Calculated properties

Task: estimate the HSE06 (relaxed in HSE06) result for O vacancy in low-density a-InGaZnO₄ (density 4.75 g/cm³) (mean across samples, E_F at CBM, reservoir ½O₂) (remark: a learned potential made the glass; not checked against measurements).
Answer: formation plus migration energy for long-range diffusion, from the lowest-energy site, charge state +2 4.46 eV

Q: What does HSE06 (relaxed in HSE06) give for an O vacancy in amorphous In-Ga-Zn oxide (In:Ga:Zn = 2:3:1) (174-atom sample no. 7, Fermi level at the conduction band minimum, against ½O2) (remark: a learned potential made the glass; not checked against measurements; a lower path may be missing)?
A: The formation plus migration energy for long-range diffusion, from the lowest-energy site, charge state +2 is 3.82 eV.